DFT results

r²SCAN on HSE06 geometries run on ordered Hf0.5Zr0.5O2 in Pc, monoclinic, defect pair of a N atom occupying an O lattice site and a Sc atom occupying a Hf lattice site (NO–ScHf), polar orthorhombic phase, Hf and Zr in alternate (001) planes, charge +3, spin 1/2, on the O site with 2 Hf and 1 Zr at a mean 2.11 Å, about C1 symmetry, nucleus: Zr with 7 O at 2.09 to 2.31 Å, 3.06 Å from the atom with the most spin (remark: the isotropic part lacks core polarization; in a test radical the isotropic part was over 25% off the all-electron value) finished: axial ⁹¹Zr hyperfine coupling b (A∥ = a + 2b) = -3.55 MHz
DD-PBE0 on HSE06 geometries run on monoclinic O2Zr, defect pair of a C atom occupying an O lattice site and a La atom occupying a Zr lattice site (CO–LaZr), charge 0, spin 1/2, on the O site with 4 Zr at a mean 2.21 Å, about C1 symmetry, nucleus: Zr with 6 O at 2.03 to 2.22 Å and 1 C at 2.54 Å, 2.54 Å from the atom with the most spin (remark: the isotropic part lacks core polarization) finished: axial ⁹¹Zr hyperfine coupling b (A∥ = a + 2b) = -12.0 MHz